Compound & Symmetry & System & Method & Remark & Result \\
\hline
InHg₂LiSe₂S₂ & P4̄, tetragonal & -1% (001) biaxial strain & r2SCAN & - & a-axis length 5.855 Å; unit-cell parameter c 12.04 Å; D_calc 5.992 g/cm^3; average nearest-neighbor distance 2.503 Å; minimum first-shell distance around In 2.488 Å; maximum distance from In to its first-shell neighbors 2.585 Å \\
CrMnB₈ & P2/m, monoclinic & - & r2SCAN & - & electronic density of states near the Fermi level (within about 0.2 eV) 0.099 states/eV per atom; spin polarization ratio near the Fermi energy 14.44 %; VRH shear modulus G 272.0 GPa; VRH-averaged elastic modulus E 616.8 GPa; maximum site-projected spin moment 0.761 μ_B; Poisson's ratio (Voigt–Reuss–Hill average) 0.134 \\
Al₂Ga₂B₃As₇ & R3m, rhombohedral & - & PBEsol & - & formation enthalpy -0.02 eV atom⁻¹ \\
Al₈Ni₂Rh₄PtIr & Imm2, orthorhombic & - & BLYP & - & electronic density of states near the Fermi level (within about 0.4 eV) 0.454 states/eV per atom \\
Nb₂BaLi₂O₇ & I4/mmm, tetragonal & - & PBEsol & - & formation enthalpy -2.79 eV atom⁻¹ \\
HgLi₂GeS₃Se & Cm, monoclinic & - & AM05 & - & calculated band-gap energy 1.46 eV \\
ScPt5In2 & I4/mmm & +0.75% biaxial strain in the (001) plane & LDA & - & electronic density of states near the Fermi level (within about 0.2 eV) 0.270 states/eV per atom \\
BaFeRhO6 & P312 & at 4.5 GPa & LDA & - & average volume per atom 12.8 Å3/atom \\
TaNiGe & Pnma & - & PBEsol & - & formation enthalpy -0.50 eV atom⁻¹ \\
ErSeI & Pmmn, orthorhombic & +1% (001) biaxial strain & rVV10 & not the ground state & total magnetic moment per atom 0.97 μB per atom \\
C₁₂H₃₆Cl₁₂O₆S₆Tc₃ & P1̄, triclinic & at 3 GPa & r2SCAN+rVV10+SOC & - & total magnetic moment per atom 0.12 μB per atom \\
Zn₂HgCdS₄ & I4̄2m, tetragonal & uniaxial ε_[001] = +2%, ε⊥ = 0 & BLYP & - & calculated smallest valence-to-conduction band gap at the same k-point 0.867 eV \\
Cu₃AsSeS₃ & Ama2, orthorhombic & - & MACE-MPA-0 (machine-learned potential) & - & VRH shear modulus G 21.32 GPa; VRH-averaged elastic modulus E 57.21 GPa; largest normal-mode wavenumber at the simulation cell's Brillouin-zone center 284.8 cm-1; relative energy E_rel (reference: Cm ordering) 2.427 meV atom⁻¹; Poisson's ratio (Voigt–Reuss–Hill average) 0.342; polycrystalline P-wave velocity 4.345 km/s \\
Ta5NbMo6 & Immm & - & r2SCAN & - & average volume per atom 16.7 Å3/atom \\
C6H16B2Cl4N2 & P-1 & - & HSE06+D3 & - & calculated band-gap energy 7.43 eV \\
Ta₄Si₃P & R3̄m, rhombohedral & - & PET-MAD-S 1.6 (machine-learned potential) & - & compression modulus 160 GPa \\